DFT results

Task: estimate the LDA result for K2SnH6 (Fm-3m).
Answer: electron band mass 0.35 m0

Task: estimate the r²SCAN+D3(BJ) result for CaSrTe₃Zn (No. 63).
Answer: electron band mass 0.36 m0

Q: What does rMS-RPBEl give for Pb3Zn2S5 (R-3m)?
A: The electron band mass is 0.24 m0.

Q: What does LDA give for N₃ScW (No. 11)?
A: The electron band mass is 0.44 m0.

Q: What does LDA give for Ba₂CdMgSe₆Zn₂ (No. 12)?
A: The electron band mass is 0.38 m0.

Q: What does SCAN+rVV10 give for Br₂Cl₂GeIn₂ (No. 71) (remark: doubtful)?
A: The electron band mass is 0.56 m0.

Q: What does LDA give for Cd₂Mg₅Se₇ (No. 160)?
A: The electron band mass is 0.13 m0.

Q: What does WC give for Cs6Au2I3Br (C2)?
A: The electron band mass is 0.61 m0.

Q: What does HSE06 give for Ba₄BrFN₂ (No. 166)?
A: The electron band mass is 0.60 m0.

Task: estimate the HSE06 result for BeHg₂Te₅Zn₂ (No. 160).
Answer: electron band mass 0.09 m0

Q: What does PBEsol give for PbSSe₃Zn₃ (No. 156)?
A: The electron band mass is 0.71 m0.

Task: estimate the r2SCAN result for Ba3Sc3Ge2SbO14 (P321).
Answer: electron band mass 0.66 m0